First-principles data

crystal	space group	theory	electrons per atom (filled shells, Cd 4d)	band centre from the valence band top (filled shells, Cd 4d) [eV]	electrons per atom (filled shells, Fe 3d)	band centre from the valence band top (filled shells, Fe 3d) [eV]	electrons per atom (filled shells, Ge 4s)	band centre from the valence band top (filled shells, Ge 4s) [eV]
Cd2FeGeO4	P1	r2SCAN+U	10	-8.50	6.2	-4.31	0.5	-9.07